{"formula": "reaction SiH3CH3* → CH3* + SiH3* on Si-terminated tetragonal WSi2(112) precovered with 14.5 Si per nm²", "case": "1.24 nm² cell", "xc": "harmonic transition-state theory on rev-vdW-DF2", "remark": "this method missed its lab check on clean surfaces' barriers; the surface itself rearranges; the layer rearranges into a lower form than its reference; an adsorbed state may be short-lived; the search may have missed a lower arrangement of the layer", "log10 of the forward rate constant in s⁻¹ at 200 °C": -7.5, "log10 of the forward rate constant in s⁻¹ at 300 °C": -4.1, "log10 of the forward rate constant in s⁻¹ at 400 °C": -1.7}